{"formula": "In₃Al₃As₄P₂", "sg": "Cm", "xc": "PET-MAD-S 1.6 (machine-learned potential)", "volume per atom [Å^3/atom]": 24.7}